DFT results

At the HSE06 level, La₂Tc₃O₉ (space group C2/c, no. 15) shows an E_f of -2.31 eV/atom. According to r²SCAN+rVV10, Zn₄InP₅ (space group P2₁/m, no. 11) has an E_f of -0.24 eV/atom. According to r2SCAN, calcium indate (space group Cmcm, no. 63) has an E_f of -2.25 eV/atom. According to r²SCAN+U, Lu₂NiO₃(O₂) (space group C2/m, no. 12) has an E_f of -2.71 eV/atom. According to r2SCAN, Ti7Ge (space group P-6m2) has an E_f of -0.21 eV/atom. At the r2SCAN level, Cs₅Au₆ (space group P4/mmm, no. 123) shows an E_f of -0.30 eV/atom. According to r²SCAN+U+rVV10, BiNi2AlO6 (space group P-1) has an E_f of -1.67 eV/atom. At the r2SCAN level, ScTiTa₂B₈ (space group Pmmm, no. 47) shows an E_f of -0.95 eV/atom. According to r²SCAN+rVV10, Te₂O₄I (space group P1̄, no. 2) has an E_f of -0.91 eV/atom. According to r²SCAN+rVV10, Zn₂In₂S₅ (space group Cm, no. 8) (no spin) has an E_f of -0.85 eV/atom. According to r2SCAN, LaBiO₂ (space group Cccm, no. 66) has an E_f of -2.53 eV/atom. At the r²SCAN+rVV10 level, CuSn₂Bi₃ (space group P3, no. 143) shows an E_f of 0.03 eV/atom.